Q: What does DFT-PBE give for the point defect V(Hf)^{×} (3-fold site) in Hf2Mo2C3 [R3m] (28 atoms per supercell)?
A: The density of electronic states g(E) within roughly 0.4 eV on either side of the Fermi level is 0.473 states/eV per atom.

Task: estimate the revPBE+D3(BJ) result for Pb3C2Ge [P3m1].
Answer: density of electronic states g(E) within roughly 0.4 eV on either side of the Fermi level 0.207 states/eV per atom

Task: estimate the WC result for CoAuIn2 [Cmmm].
Answer: density of electronic states g(E) within roughly 0.4 eV on either side of the Fermi level 0.688 states/eV per atom and spin polarization ratio near the Fermi energy -39.96 %

Task: estimate the GFN1-xTB (tight binding) result for disilicon carbide (Si2C) [Pm].
Answer: density of electronic states g(E) within roughly 0.4 eV on either side of the Fermi level 0.266 states/eV per atom

Q: What does DFT (LDA) give for NbMoSe3Te [P3m1]?
A: The density of electronic states g(E) within roughly 0.4 eV on either side of the Fermi level is 0.464 states/eV per atom.

Q: What does DFT-r2SCAN give for the point defect V(C)^{×} (next to 4 Ti and 2 Zr) in ZrTiC2 [P4/mmm] (32 atoms per supercell)?
A: The density of electronic states g(E) within roughly 0.4 eV on either side of the Fermi level is 0.230 states/eV per atom.

Task: estimate the DFT-PBEsol result for the point defect Cu(Fe) (next to 8 Co) in Fe5Co4Ni [P4/mmm] (x_Cu = 20%).
Answer: density of electronic states g(E) within roughly 0.4 eV on either side of the Fermi level 0.857 states/eV per atom, spin polarization ratio near the Fermi energy -53.70 %, total magnetization of the cell 17.76 μ_B and maximum atom-resolved spin moment 2.690 μ_B

Task: estimate the DFT (LDA) result for Ba2CaPbNb4O12 [Fmmm].
Answer: density of electronic states g(E) within roughly 0.4 eV on either side of the Fermi level 0.282 states/eV per atom

Task: estimate the DFT-PBEsol result for rock-salt yttrium monoselenide [Fm-3m].
Answer: density of electronic states g(E) within roughly 0.4 eV on either side of the Fermi level 0.512 states/eV per atom

Task: estimate the rVV10 result for the point defect Cd(Re) in ReFe3 [P63/mmc] (x_Cd = 25%).
Answer: density of electronic states g(E) within roughly 0.4 eV on either side of the Fermi level 1.199 states/eV per atom, spin polarization ratio near the Fermi energy -16.13 %, total magnetization of the cell 7.802 μ_B and maximum atom-resolved spin moment 1.623 μ_B

Task: estimate the optB88-vdW result for the point defect Zn(Mn) in MgMn [Pm-3m] (substituted fraction x = 1/16).
Answer: density of electronic states g(E) within roughly 0.4 eV on either side of the Fermi level 0.910 states/eV per atom, spin polarization ratio near the Fermi energy -6.36 %, total magnetization of the cell 4.684 μ_B and maximum atom-resolved spin moment 3.616 μ_B

Q: What does AM05+U give for VNbO4 [Pmn21]?
A: The density of electronic states g(E) within roughly 0.4 eV on either side of the Fermi level is 0.321 states/eV per atom, the spin polarization ratio near the Fermi energy is 59.40 % and the maximum atom-resolved spin moment is 1.700 μ_B.

Q: What does DFT-PBEsol give for the point defect V(W)^{×} in W2Mo3C5 [P-6m2] (40 atoms per supercell)?
A: The density of electronic states g(E) within roughly 0.4 eV on either side of the Fermi level is 0.250 states/eV per atom.

Task: estimate the DFT-r2SCAN result for the point defect Cu(Ni)^{×} in NiCuSi [F-43m] (24 atoms per supercell).
Answer: density of electronic states g(E) within roughly 0.4 eV on either side of the Fermi level 0.418 states/eV per atom

Task: estimate the DFT (LDA) result for the point defect V(Ta)^{×} in TaWSSe3 [P3m1] (24 atoms per supercell).
Answer: density of electronic states g(E) within roughly 0.4 eV on either side of the Fermi level 0.233 states/eV per atom

Q: What does DFT-PBE give for a neutral Pt vacancy (site 1 of 4) in Pt4GeSi3 [Pm] (32-atom cell)?
A: The density of electronic states g(E) within roughly 0.4 eV on either side of the Fermi level is 0.270 states/eV per atom.